First-principles data

At the r²SCAN level, Ru in an interstitial position ($\mathrm{Ru_{i}}$) in ordered Ga$_{0.75}$Al$_{0.25}$P [No. 215] (atomically ordered alloy) (remark: the spin is unsure; a lower state may be missing) shows a local magnetic moment on the Ru atom in charge state 0, within its PAW sphere of 1.41 μB and a local magnetic moment on the Ru atom in charge state -1, within its PAW sphere of 0.70 μB.